Calculated properties

formula  functional  remark  d_min(C–Sc), adsorbate C to surface Sc [Å]  d_min(H–Sc), adsorbate H to surface Sc [Å]  d_min(Br–Sc), adsorbate Br to surface Sc [Å]  length of the longest C-H bond within the adsorbed species [Å]  internal C-Si bond length of the adsorbate [Å]  internal Si-Br bond length of the adsorbate [Å]
SiBrCH3 adsorbed on Sc/Si-terminated ScSi(010) (axes c < a < b)  rev-vdW-DF2  some starts fell apart, so it may be short-lived  2.60  2.29  2.71  1.12  1.94  2.50